* tetragonal NbPt2(110) [No. 139], 11.9 Å slab: vdW-DF-cx work function 4.7 eV
* V10Si6C [P-31m], Nb substituting for V (site 3 of 3), 1 in 20: hybrid DFT (HSE06) substitutional energy -0.2 eV